Within r2SCAN meta-GGA, tetragonal Rb2CaH4 (I4/mmm, tetragonal) is found to have a mean Bader effective charge QB of Rb of 0.79 e, a mean Bader effective charge QB of Ca of 1.50 e and a mean Bader effective charge QB of H of -0.77 e.
trigonal MgRuCl6 (P-31m, trigonal) was studied in r2SCAN+rVV10, where its E_f equals -1.3 eV atom⁻¹.